Q: What does HSE06+D3(BJ) give for MoReSe8TaW (Pmm2)?
A: The mixing enthalpy with respect to Pmm2 TaMo2ReSe8 and Pmm2 TaW2ReSe8 is 4.013 meV/atom.